We ran PBEsol+D3(BJ) on the trigonal AlBN2(11-20) surface (space group P3m1, no. 156) (d_slab = 10.0 Å) and found that its valence band maximum below the vacuum level is 5.06 eV.

We ran r2SCAN on the orthorhombic In2AlP2As(100) surface (space group Imm2, no. 44) (d_slab = 8.3 Å) and found that its valence band maximum below the vacuum level is 5.59 eV.

When the (11-20) surface of Pb2SnS2Se (space group P3m1) (6.4 Å film) is calculated with r2SCAN, the valence band maximum below the vacuum level is 4.47 eV.

When the rhombohedral Zn2STe(11-20) surface (space group R3m, no. 160) (d_slab = 8.1 Å) is calculated with PBEsol, the valence band maximum below the vacuum level is 5.48 eV.

When the rhombohedral Mg4TeSe3(11-20) surface (space group R3m, no. 160) (d_slab = 10.8 Å) is calculated with PBE, the valence band maximum below the vacuum level is 5.67 eV.

We ran HSE06@PBE on the (11-20) surface of CdZnS2 (space group R3m) (5.9 Å film) and found that its valence band maximum below the vacuum level is 6.68 eV.

When the (11-20) surface of MgZnO2 (space group P3m1) (8.2 Å film) is calculated with PBE, the valence band maximum below the vacuum level is 5.75 eV.

When Se substituting for P in a sheet of PbPTe3 (1 out of 6) is calculated with r2SCAN, the valence band maximum below the vacuum level is 4.73 eV.

We ran PBEsol on the tetragonal hafnium germanate(001) surface (space group I41/a, no. 88) (d_slab = 10.6 Å) and found that its valence band maximum below the vacuum level is 7.60 eV.

We ran r2SCAN on an ultrathin sheet of Sc4SeTe5 and found that its valence band maximum below the vacuum level is 5.51 eV.

We ran PBE on the (010) face of orthorhombic Mg2HgZnO4 (magnesium mercury zinc oxide) (space group Amm2, no. 38) (d_slab = 15.9 Å) and found that its valence band maximum below the vacuum level is 5.62 eV.

When the (11-20) face of trigonal GaAlP2 (gallium aluminum phosphide) (space group P3m1, no. 156) (d_slab = 5.7 Å) is calculated with PBE, the valence band maximum below the vacuum level is 5.82 eV.